[HSE06 on r²SCAN geometries] Si (Fd-3m, #227), substitutional Sb on the Si site at the Lomer dislocation core, Burgers vector 1/2⟨110⟩, line along ⟨110⟩, glide plane (001), core structure: 5/7 ring, one defect per 15.4 Å of line (remark: not checked against measurements; the crystal between the cell's cores is strongly sheared): lowest-formation-energy charge state in the dislocation core, E_F at midgap = 1 e, most stable charge state in the bulk with the Fermi level at mid-gap = 1 e, charge transition level ε(+1/0) at the dislocation core, relative to the bulk VBM = 0.83 eV